Al4InP2As3 (space group R3m), (11-20)-oriented surface, 8.0 Å film
functional: GGA-PBE
electron affinity χ: 4.26 eV

SnGe (space group P63mc), (10-10) surface, 11.2 Å film, hydrogen-capped
functional: GGA-PBEsol
electron affinity χ: 3.94 eV

Al2GaP2As (space group P3m1), (11-20)-oriented surface, 3.9 Å film
functional: GGA-PBE
electron affinity χ: 3.54 eV

SnSe2, Zr_Sn center in a sheet, 1 in 12
functional: rev-vdW-DF2
electron affinity χ: 5.85 eV

CdO (space group Fm-3m), (0 0 1)-oriented surface, 9.4 Å film
functional: r²SCAN
electron affinity χ: 4.69 eV

zinc-blende AlP (space group F-43m), (1 1 0)-oriented surface, 11.7 Å film
functional: PBE0@PBE
electron affinity χ: 3.92 eV

Al2GaSb2As (space group Imm2), (1 0 0)-oriented surface, 10.7 Å film
functional: GGA-PBE
electron affinity χ: 4.19 eV

GeSiO4 (space group P21/c), (010) surface, 4.3 Å film
functional: vdW-DF-cx
electron affinity χ: 5.55 eV

zinc-blende InSb (space group F-43m), (110) surface, 9.2 Å film
functional: optB88-vdW
electron affinity χ: 3.84 eV
measured: electron affinity 4.59 eV (single crystal, (110) face, photoelectric threshold minus gap)

BeCdSeTe (space group P3m1), (11-20)-oriented surface, 10.4 Å film
functional: PBE+D3(BJ)
electron affinity χ: 3.72 eV

AgSO3F (space group C2/m), sheet, 1 layer
functional: PBE+D3(BJ)
electron affinity χ: 4.46 eV

SnGe3 (space group R3m), (11-20)-oriented surface, 6.3 Å film, hydrogen-capped
functional: GGA-PBE
electron affinity χ: 3.58 eV

double perovskite MoZnBa2O6, (1 1 0)-oriented surface, 11.6 Å film
functional: WC
electron affinity χ: 3.43 eV

PbSe (space group Cmcm), two-dimensional crystal, 3 layers
functional: HSE06@PBE
electron affinity χ: 3.34 eV
measured: PbSe (Fm-3m): electron affinity 4.2 eV

Ni2CdBr6 (space group C2/m), two-dimensional crystal, 2 layers
functional: rev-vdW-DF2
electron affinity χ: 5.54 eV

In2CS (space group P3m1), (11-20)-oriented surface, 3.8 Å film
functional: rSCAN
electron affinity χ: 4.00 eV